Calculations on the (0001) surface of Mg3Hf3Zr (space group P63/m) (12.3 Å film) with r²SCAN+SOC yield a density of states within about 0.2 eV of the Fermi level of 0.912 states/eV per atom.